First-principles data

RbKAuAs in Amm2, No. 38 by OFR2 → relative total energy (P21/m phase taken as zero) 4.34 meV/atom
CaAs$_2$ in C2/m, No. 12 by HSE (remark: doubtful: it includes the strain energy of another functional's geometry) → relative total energy (P21/m phase taken as zero) 110.0 meV/atom